Simulation summary

According to r2SCAN+rVV10, orthorhombic RbZnIF<sub>2</sub> (Cmcm) has an electron effective mass of 0.48 electron masses.

According to DFT-r2SCAN, Ni2InS3 (Pc) has a largest spin moment within a sphere of 1.10 μB and a best other order less best altermagnet of -14 meV per magnetic atom.